## Si, scandium interstitial, total spin moment of 0 μB in the +3 charge state and 1 μB in the +2 charge state
r²SCAN results
remark: one charge would lose its carrier to a band; from an extrapolated curve; such barriers missed their lab check, and real ones can be far lower
classical hole-capture energy barrier from the crossing of the configuration-coordinate curves, initial charge +2: 0.11 eV

## the reaction IrCp(CO)2* → IrCp(CO)* + CO* on Ir(211)
optB88-vdW//rev-vdW-DF2 results
remark: this method puts whole depositions too far uphill; a pose with a barely broken bond is lower
energy change of the surface reaction, each species adsorbed on its own: -0.70 eV

## glassy Si₄O₅N₂, one CH4 molecule, most stable site in a single supercell, center 2.63 Å from the nearest unperturbed host atom, shortest guest–host distance d(H–O) = 2.17 Å
r2SCAN+rVV10 results
remark: not checked against measurements; a learned potential made the glass
E(host + dissolved gas) − E(host) − E(free gas): 0.09 eV
ZPE correction to the solution energy: 0.09 eV

## the gas-phase dissociation SiHCl⁻ → SiCl + H⁻
ωB97M-V//ωB97X-D3(BJ) results
remark: not checked against measurements
E_diss at 0 K: 3.42 eV

## thermal ALD of Rh on Rh(111) from Rh(acac)(cod), then O2, then CH3OH, doses: 10 Pa for 2 s then 100 Pa for 10 s then 100 Pa for 10 s, with 5 s purges, acac: acetylacetonate, cod: 1,5-cyclooctadiene
a mean-field microkinetic model on r2SCAN+rVV10//rev-vdW-DF2 (worse than guessing on published processes) results
remark: this model missed its lab check; the model has no sink for the precursor's carbon, so any that stays limits growth; the slab's lower magnetic state isn't used; no growth of Rh, with solid C favoured; that may be false, as this functional puts deposition too far uphill
net growth per cycle (GPC) of Rh at 100 °C: 0.00 atoms/nm²

## 3C-SiC (space group F-43m), Au migration by the interstitial mechanism, path: the lowest for long-range travel, charge +1
r²SCAN results
remark: not checked against measurements
migration barrier at a hydrostatic volumetric strain of -1.5%: 1.782 eV
migration barrier at a hydrostatic volumetric strain of +1.5%: 1.694 eV
migration energy at -2% biaxial strain in the (001) plane for the most favorable orientation: 1.739 eV
migration energy at +2% biaxial strain in the (001) plane for the most favorable orientation: 1.601 eV
migration energy at -1% strain under uniaxial stress along [110], most favorable orientation: 1.651 eV
migration energy at +1% strain under uniaxial stress along [110], most favorable orientation: 1.585 eV

## oxygen vacancy (V_O) close to the interface between amorphous SiO₂ and amorphous InGaZnO₄ (model 2), 1.8 Å into the amorphous SiO2 from interface 1, total charge 0, reaction: Si-Si + a free H atom → Si• + H-Si, or a bridge of H
HSE06 results
remark: one path at one site in one model; may include a change elsewhere in the stack; not checked against measurements
ΔE‡ (forward): 0.06 eV
E_a,rev: 2.52 eV
reaction energy, ΔE: -2.46 eV

## AlCl₂ on Co(0001)
optB88-vdW//rev-vdW-DF2 results
remark: the same calculation in rev-vdW-DF2 missed its lab check; some starts fell apart, so it may be short-lived
formation energy, ΔE_form, using solid Al, HCl gas and H₂ gas as references: -3.70 eV

## solid Ga(thf)Cl3, molecular crystal, space group P21/m, 2 formula units per primitive cell
rev-vdW-DF2 results
remark: this method missed its lab check on differences between like compounds; melting and decomposition are ignored; this method overstates metal-organics' vapor pressures, on average over tenfold; this functional's sublimation energies depend on the pseudopotentials
decimal logarithm of the saturated vapour pressure in Pa at 25 °C: -0.7
decimal logarithm of the saturated vapour pressure in Pa at 50 °C: 0.6
decimal logarithm of the saturated vapour pressure in Pa at 100 °C: 2.5
decimal logarithm of the saturated vapour pressure in Pa at 150 °C: 3.9
sublimation temperature at 1 Torr vapor pressure: 363 K

## reduced-density amorphous InGaZnO₄ (ρ = 4.75 g cm⁻³), O atom (bonded to 2 In and 2 Zn; 2.71 Å from the defect) at an O vacancy (charge +2; the missing O was bonded to 1 In and 3 Zn; nearest metals In at 2.0 Å, Zn at 2.0 Å, Zn at 2.3 Å, Zn at 3.1 Å and Zn at 3.2 Å)
HSE06 on r2SCAN geometries results
remark: such values missed their lab check; a learned potential made the glass
¹⁷O quadrupole coupling C_Q (eQV_zz/h): -3.05 MHz

## the reaction Ta(CH3)3Cl2* + H* → Ta(CH3)2Cl2* + CH4* on N-terminated ε-TaN(10-11)
harmonic transition-state theory on RPBE//rev-vdW-DF2 results
remark: a lower path, on which other bonds change too, may exist; a much lower path may exist
lg(k_f/s⁻¹) at 200 °C, site-normalised, unit coverages: -5.2
lg(k_f/s⁻¹) at 300 °C, site-normalised, unit coverages: -2.0
lg(k_f/s⁻¹) at 400 °C, site-normalised, unit coverages: 0.2
log₁₀(k_−1/s⁻¹), reverse step, per site with θ = 1 for each reacting adsorbate, T = 300 °C: -4.8

## CoSi₂(111) (bare, Si-Co-Si termination), Co atom (in C4CoO4; bonded to 4 C, and to Si of the surface; Co-C 1.76 to 1.83 Å, Co-surface Si 2.46 Å) of reacted Co2(CO)8 (split into 2 × C4CoO4 (on Co and Si)), θ = 0.91 nm⁻²
PBEsol ΔSCF on r2SCAN+rVV10 geometries results
remark: not checked against measurements; other products may be lower; less sure for a transition metal in a compound
binding-energy shift ΔE_B of the Co 2p3/2 level from that of Co bound to 5 C and one Co in gaseous Co₂(CO)₈ after addition of the adsorbate-free surface's work function φ: -1.84 eV

## 3C-SiC (F-43m) with Ga on 0.926% of the Si sites (4.5×10²⁰ cm⁻³), periodic array of neutral dopants, at the undoped r2SCAN lattice, no spin-orbit coupling
r²SCAN results
remark: not checked against measurements
calculated bandgap of the undoped material: 1.720 eV

## initially clean, siloxane-terminated α-quartz SiO₂(0001) surface after adsorption of 7.0 HBr molecules per nm², 1.44 nm² surface cell
RPBE//r2SCAN+rVV10 results
remark: a rebuilt layer, which a real surface needn't reach
shift of the vacuum level from the unmodified surface, relative to the potential deep in the slab: 0.98 eV

## GaN (space group P6₃mc, No. 186), ordered alloy with Cd substituting for 1 of 8 Ga atoms, hexagonal wurtzite, P3m1-symmetric Ga₇CdN₈ cell with no net charge, shear deformation in the (10-10)[-12-10] system, otherwise stress-free
r²SCAN results
remark: run without spin, though a magnetic state lies lower at the highest stress; on a k-mesh that may miss the band edges
calculated E_g at a shear strain of 17.5% (highest filled to lowest empty state, 0 if the solute contributes carriers): 0.00 eV
calculated E_g at a shear strain of 21% (highest filled to lowest empty state, 0 if the solute contributes carriers): 0.00 eV
calculated E_g at a shear strain of 24.5% (highest filled to lowest empty state, 0 if the solute contributes carriers): 0.00 eV
calculated E_g at a shear strain of 28% (highest filled to lowest empty state, 0 if the solute contributes carriers): 0.00 eV

## rhombohedral LaAlO3 (space group R-3c), Ru on Al's site
G0W0@r2SCAN + r2SCAN relaxation energies results
remark: less sure for a partly filled d or f shell; r2SCAN misplaces the host's 4f levels; the host's gap may be too narrow; not converged with the cell's size; not checked against measurements
(-1/0) charge transition level above the VBM: 3.74 eV